When the gas-phase dissociative ionization e⁻ + AlMe(NMe2)2 → Al(NMe2)2⁺ + CH3 + 2 e⁻ is calculated with B2GP-PLYP-D3(BJ)//ωB97X-D3(BJ) (remark: not checked against measurements), the 0 K thermochemical threshold energy is 9.74 eV.
We ran PBE0-D3(BJ)//ωB97X-D3(BJ) on the gas-phase dissociative electron attachment e⁻ + TiCl3(acac) → TiCl3 + acac⁻ (acac: acetylacetonato) (remark: not checked against measurements) and found that its 0 K thermochemical threshold energy is 1.06 eV.